Computed values

In2NAs (P3m1), +1% biaxial strain in the (0001) plane / MACE-MPA-0 (machine-learned potential) / cell volume per atom 22.1 A^3/atom
antifluorite dipotassium telluride, at 4 GPa / DFT (r2SCAN) / calculated smallest direct gap 3.187 eV
Zr2MoN3 (P-3m1), +2% biaxial strain in the (0001) plane / DFT-PBEsol / DOS within ~0.2 eV of EF 0.562 states/eV per atom / energy difference ΔE with respect to the unstrained lattice 8.786 meV atom⁻¹ / mean in-plane stress σ∥ (positive = tensile) 6.519 GPa
Mo₄SSeTe₆ (P3m1, no. 156), -1.6% biaxial strain in the (0001) plane / rev-vdW-DF2 / energy difference ΔE with respect to the unstrained lattice 6.819 meV atom⁻¹ / mean in-plane stress σ∥ (positive = tensile) -2.877 GPa
Mn₃Co₂Ni (Cmmm, no. 65) / PET-OMat-S (machine-learned potential) / cell volume per atom 11.9 A^3/atom
Sr₂ZrSnO₆ (Amm2, no. 38) / MACE-MPA-0+D3(BJ) (machine-learned potential) / G_Hill 63.57 GPa / Young's modulus (Voigt–Reuss–Hill average) 166.1 GPa / Poisson's ratio νH in the Hill approximation 0.307 / longitudinal sound velocity vl (polycrystalline) 6.337 km/s / transverse sound velocity vt of the polycrystalline aggregate 3.346 km/s / Debye temperature derived from elastic moduli 461.3 K
CuIn4 (I4/mmm) / DFT (r2SCAN) / DOS within ~0.2 eV of EF 0.421 states/eV per atom
nickel (Ni) / DFT-PBE / Debye temperature derived from elastic moduli 485.3 K; vs expt.: Debye temperature 456 K (calorimetric, specific-heat curve fitting)